Computed values

crystal	symmetry	case	functional	remark	result
4H-SiC (P63mc) with a substitutional Ti concentration of 1.3×10²¹/cm³ (2.78% of Si lattice sites)	-	charge-neutral periodic doping, quasicubic site bonded to 4 carbon atoms, cell fixed to the undoped r2SCAN lattice, dopant site symmetry 3m, no spin-orbit interaction	r²SCAN	not checked against measurements; another form is close in energy, and other methods may prefer it	shift of the valence band edge on doping (aligned at the host's cores) -0.078 eV; spectral weight kept by the valence band edge 95 %; share of the valence band edge on Ti 1.3 %; shift of the conduction band edge on doping (aligned at the host's cores) -0.113 eV; spectral weight kept by the conduction band edge 74 %; share of the conduction band edge on Ti 35 %
hexagonal GeO₂	-	fluorine-fluorine pair (F(O)–F(O)), charge +1, spin 1/2, about C1 symmetry, nucleus: O with 2 Ge at 1.75 Å, 1.75 Å from the atom with the most spin	HSE	this charge is never the stable one	net p spin on the atom (in its PAW sphere) 0.063 electrons
elementary step Al(CH₃)₂Cl* → Al(CH₃)₂* + Cl* on Al₃Sc(111) (Al/Sc termination, Br precoverage 7.7 nm⁻²)	-	surface cell area 1.16 nm²	harmonic transition-state theory on RPBE//rev-vdW-DF2	the saddle has no imaginary mode on a rigid slab; any barrier to entering the layer is left out; the saddle is mainly another motion than the bond's breaking; may be too fast, as any rise to the separated fragments isn't counted	log10 of the reaction probability per collision from the gas (300 °C, if the layer doesn't block it) -22.5
reaction SiH₃Cl* → SiH₂Cl* + H* on Si-terminated IrSi(011) (axes b < a < c) precovered with 10.2 F per nm²	-	surface cell area 1.57 nm²	r2SCAN+rVV10//rev-vdW-DF2	the same calculation in rev-vdW-DF2 missed its lab check on clean surfaces' barriers; the layer has a lower arrangement that the search missed; the saddle has no imaginary mode on a rigid slab; the surface itself rearranges; counts from the reactant's rearranged layer; the top may be too high, as its layer is in a higher form than the reactant's; the search may have missed a lower arrangement of the layer; may include a further rebuilding of the surface; any barrier to entering the layer is left out; DFT didn't follow the whole path	energy of the transition state relative to the gas-phase reactant -0.47 eV
ZnInGaO4	R3m	Al on Ga's site, ordered model, neutral, 1e20 defects/cm³	PBEsol (partly with r2SCAN force constants) + T-matrix and Boltzmann transport	the same calculation in r2SCAN missed its lab check; the real, disordered material conducts heat much less well	mean phonon-defect scattering rate from the mass change alone (1.5 THz) 0.20 ns⁻¹; mean phonon-defect scattering rate from the mass change alone (3 THz) 1.0 ns⁻¹
interstitial H in amorphous In-Ga-Sn oxide (In:Ga:Sn = 1:1:1)	-	mean over sites, Fermi level at the conduction band minimum, against ½H2	r²SCAN	a learned potential made the glass; not checked against measurements; some of its traps are shallow in r2SCAN, and may ionise in a larger cell	formation energy (charge -1) 0.42 eV
InP	-	silver replacing indium, N↑ − N↓ equivalent to 2 μB at q = 0 and 1 μB at q = -1	HISS	this method missed its lab check	transition level above valence band (0/-1) 0.43 eV; transition level below conduction band (0/-1) 1.30 eV
Mo_2 cluster on the bare (0001) surface of hexagonal La₂O₃	-	most stable cluster geometry obtained, surface reaction not included	HSE06+D3(BJ)//r2SCAN+rVV10	the same calculation in r2SCAN+rVV10 missed its lab check	binding energy per atom against isolated adatoms (positive if bound) 1.35 eV; energy to detach one atom as an isolated adatom 2.69 eV; binding energy per atom against free atoms (positive if bound) 2.43 eV
tetragonal PbTiO₃	P4mm	erbium replacing titanium	r2SCAN with HSE06 band edges	a further charge may be stable; this method missed its lab check	only stable charge -1 e
one C atom on free-standing graphene with a divacancy rebuilt as three pentagons and three heptagons	-	-	RPBE-D3(0) on r2SCAN+rVV10 geometries	barely checked against measurements	binding energy (at its deepest site, against the free atom, positive if bound) 3.93 eV; energy relative to an adatom on the pristine sheet (at its deepest site) -2.79 eV
diamond cubic Si	Fd-3m	Sn on Si's site next to interstitial Cu, charge 0, spin 1/2, about C2v symmetry, nucleus: Si with 4 Si at 2.36 Å, 4.71 Å from the atom with the most spin, mean of 2 alike	HSE	probably depends on the cell's size	net spin on the atom (in its Voronoi cell) 0.005 electrons; net s spin on the atom (in its PAW sphere) 0.003 electrons
ordered Hf₀.₅Zr₀.₅O₂	Pc	nitrogen-yttrium pair (N(O)–Y(Zr)), polar orthorhombic phase, alternating Hf and Zr (001) planes, +1 charge state, 3-fold coordinated O site, C1 symmetry	RPBE at r2SCAN's lattice	-	bond length N-O (at the defect) 1.387 Å
AlAs	-	vacancy-hydrogen pair (V(Al)–Hᵢ), charge -2, atom: Al with 4 As at 2.41 to 2.49 Å, 3.9 Å from the defect	r2SCAN ΔSCF	such values missed their lab check, which had only other elements; one k-point can split like atoms by about 0.3 eV	core-level Al 2p binding-energy shift (relative to the perfect crystal) -0.79 eV; initial-state part of the Al 2p shift (relative to the perfect crystal) -0.79 eV; final-state (screening) part of the Al 2p shift (relative to the perfect crystal) 0.00 eV
amorphous In-Ga oxide (In:Ga = 1:5)	-	O atom (of those within 4 Å) whose 1s level changes most at an O vacancy holding one H (charge -1; with two electrons trapped on metals)	r2SCAN ΔSCF	not checked against measurements; a learned potential made the glass; without the cell's charged background, about 0.2 eV higher per unit of positive charge; some sites may ionize in a larger cell; some sites aren't minima in HSE06; some sites include a lasting rearrangement of the glass; most sites are probably less stable than at charge +1	core-level O 1s binding-energy shift (relative to its element's mean in the defect-free film, mean over 29 sites) -0.41 eV; core-level O 1s binding-energy shift (relative to its element's mean in the defect-free film, lowest of 29 sites) -1.38 eV; core-level O 1s binding-energy shift (relative to its element's mean in the defect-free film, highest of 29 sites) 0.96 eV; core-level O 1s binding-energy shift (relative to its element's mean in the defect-free film, mean over the 12 sites where it's bonded to 3 Ga) -0.12 eV; core-level O 1s binding-energy shift (relative to its element's mean in the defect-free film, mean over the 10 sites where it's bonded to 1 In and 2 Ga) -0.60 eV
GaP	-	bismuth replacing gallium	r²SCAN	-	Bader charge of the Bi atom (defect charge +2) 0.80 e; Bader charge of the Bi atom (defect charge +1) 0.81 e; Bader charge of the Bi atom (defect charge 0) 0.82 e
the reaction MoBr3* → MoBr2* + Br* on Mo/Si-terminated tetragonal MoSi2(110)	-	-	r2SCAN+rVV10//rev-vdW-DF2	this method puts whole depositions too far uphill	reaction energy (each species adsorbed separately) 0.09 eV
luzonite Ga₀.₇₅Al₀.₂₅As	P-43m	strontium replacing aluminum, alloy with ordered site occupancies	DD-RSH-CAM	not converged with the cell's size; a lower state may be missing; a charge may not be stable; this method missed its lab check	transition level above valence band (+1/0) 0.11 eV; transition level below conduction band (+1/0) 1.78 eV
RuSi	Pm-3m	vacancy-mediated migration of gallium, occupying the Ru lattice site, associated with a missing Ru atom	PBEsol on r2SCAN geometries	not checked against measurements; activation energies built on it missed their lab check	migration barrier (in all three dimensions) 3.69 eV; top of the highest hop in which the guest moves (above the lowest guest-vacancy pair) 3.69 eV
interstitially incorporated Co in amorphous WO₃	-	net charge +3, Fermi energy at midgap, cell average over ground-state sites	HSE06 on r2SCAN geometries	not checked against measurements; a learned potential made the glass; the glass settled further in some cells	solution energy (against a free Co atom) -7.09 eV
amorphous HfAl2O5	-	one Ar atom, at one cell's lowest site, centred 2.27 Å from the nearest atom of the undisturbed glass, closest contact Ar to O 2.67 Å	PBE0-D3(BJ) on r2SCAN+rVV10 geometries	not checked against measurements; a learned potential made the glass	solution energy (from the free gas, negative if bound) 1.12 eV
P2O5-SiO2 glass with an atomic ratio Si:P of 8:1 (model composition Si₃₂P₄O₇₄)	-	reaction P-O + CH3OH → P-OCH3 + H-O of one molecule with one P-O bond, for one 1.59 Å P–O bond selected for low product energy, attacked P coordinated by 4 O, leaving O by 2 P, P–O–P angle 132°	r2SCAN+rVV10	the glass is a bond-switching model; the highest of 2 saddles; the H passes by way of another atom; a higher saddle may lie on the way	theoretical gap of the cell at Γ (at the transition state) 5.25 eV
RuAl	Pm-3m	substitutional-interstitial Ti-N pair (Ti on the Al site), structure type: CsCl, supercell size: 108 sites	r²SCAN	not checked against measurements; only an order of magnitude, with no vibrational entropy	log10 of the equilibrium pairing constant (the pairs' concentration over the product of the lone atoms', all per host atom, in dilute solution at 100 °C) 5.5; log10 of the equilibrium pairing constant (the pairs' concentration over the product of the lone atoms', all per host atom, in dilute solution at 400 °C) 3.3
amorphous oxide of Ga and Zn in the atomic ratio 5:1	-	O atom (bonded to 3 Ga; 2.65 Å from the defect) at an O vacancy (charge 0; the missing O was bonded to 3 Ga; nearest metals Ga at 1.4 Å, Ga at 1.6 Å, Ga at 2.0 Å, Ga at 2.8 Å and Zn at 3.1 Å)	r²SCAN	such values missed their lab check; a learned potential made the glass	quadrupole coupling C_Q of ¹⁷O 5.68 MHz; field-gradient asymmetry η 0.25
AlN(10-10), with one NH2 on each top Al and one H on each top N	-	C atom (in C5H7O2, which has no bond to the surface; bonded to O and 2 C; one of 2 alike) of reacted acetylacetone (enol) (split into C5H7O2 (with no bond to the surface) and H (on N)), coverage 1.08 per nm²	r2SCAN+rVV10	other products may be lower	bond length C-O 1.27 Å; shortest bond length C-C 1.40 Å; longest bond length C-C 1.51 Å; height above the adsorbate-free surface's top heavy atom 2.0 Å
amorphous oxide of In and Zn in the atomic ratio 2:1	-	O atom (neighbours Zn at 2.02 Å (which has 3 O), In at 2.16 Å (5 O), In at 2.20 Å (6 O), In at 2.24 Å (6 O); 3.2 Å from the defect) at interstitial H (charge -1; as H on metal; nearest metals Zn at 1.6 Å, Zn at 1.7 Å, In at 2.9 Å, In at 3.3 Å and Zn at 3.6 Å)	r²SCAN	not checked against measurements; a learned potential made the glass; usually not the lowest form at this charge; includes a lasting rearrangement of the glass; without the cell's charged background, about 0.2 eV higher per unit of positive charge; with the core hole its sign may differ	initial-state O 1s binding-energy shift (relative to its element's mean in the defect-free film) 0.26 eV; initial-state O 1s binding-energy shift (relative to the same atom without the defect) 0.79 eV
hydroxylated anatase TiO₂(001) with 4.7 terminal OH/nm²	-	reaction OH* + phenol → OPh* + H2O (surface group's replacement), 1.28 nm² surface cell	r2SCAN+rVV10	-	H-O distance at the transition state (a bond that the reaction forms) 1.29 Å; Ti-O distance at the transition state (a bond that the reaction forms) 2.02 Å; O-H distance at the transition state (a bond that the reaction breaks) 1.14 Å; Ti-O distance at the transition state (a bond that the reaction breaks) 2.42 Å; lower bound on the transition state's imaginary frequency 502 cm-1
uncovered (0001) face of ruthenium	-	gain peak (mostly the antisymmetric deformation of CH3 bonded to Ru and Si) in the infrared difference spectrum (after less before, reacting groups only, field normal to the surface, 20 cm-1 line width) of the step SiHMe3 → SiMe3* + H*, cell area 1.0 nm²	r2SCAN+rVV10	not checked against measurements; the product may have lower forms	infrared intensity gained (per cell, as that of one line of the same height) 1.8 km/mol
2H-WSe₂	P6₃/mmc	chlorine-nitrogen pair (Cl(Se)–N(Se)), 2H, expt. lattice, q = 0, defect point group C_3v	HSE	-	mean distance from N to 3 W neighbours (for the defect's N) 1.988 Å; mean distance from Cl to 3 W neighbours (for the defect's Cl) 2.525 Å
N-adsorbed W(110) (θ = 14.2 N/nm², initially adsorbate-free surface)	-	0.85 nm² surface cell	r2SCAN+rVV10	a rebuilt layer, which a real surface needn't reach	number of broken back bonds in the cell 7
the reaction HI* → H* + I* on Si-terminated tetragonal WSi2(112) precovered with 14.5 F per nm²	-	1.24 nm² cell	harmonic transition-state theory on RPBE//rev-vdW-DF2	the surface itself rearranges; the layer rearranges into a lower form than its reference; the layer has a lower arrangement that the search missed; counts from the reactant's rearranged layer; the top may be too high, as its layer is in a higher form than the reactant's; may include a further rebuilding of the surface	log10 of the forward rate constant in s⁻¹ (200 °C) -2.0; log10 of the forward rate constant in s⁻¹ (300 °C) 0.4; log10 of the forward rate constant in s⁻¹ (400 °C) 2.1
first intermediate in the aqueous cleavage of the Si-N bond of Si(SiH3)2(NH2)-NHSiH3 (a cluster model of silicon-rich nitride) by HF	-	3 further explicit waters, etchant at 1 mol/L, associative path; at this point: adduct	ωB97M-V/SMD//B3LYP-D4	-	Si-N Wiberg bond order (bond to the leaving group) 0.77; intrinsic atomic orbital charge on the central Si 1.00 e; intrinsic atomic orbital charge on the leaving N -1.15 e; Si-F Wiberg bond order (new bond) 0.42
α-cristobalite SiO₂(101) with 4.9 Q3 silanols (single Si-OH) per nm²	-	reaction O-WCl4* + H2O2 → O-WCl3(OOH)* + HCl (co-reactant's ligand exchange; following O-H* + WCl5 → O-WCl4* + HCl; the grafted W is bonded to one O and one OH of the surface), 1.63 nm² surface cell	r2SCAN+rVV10	not checked against measurements	adsorption energy before reaction (negative if bound) -1.27 eV; reaction energy (from the separated reactants to the separated products) -0.07 eV; reaction energy (from the separated reactants to the separated products, at the best site found) -0.37 eV; reaction energy (from the separated reactants to the adsorbed products, before desorption) -0.32 eV; desorption energy of the gaseous product 0.25 eV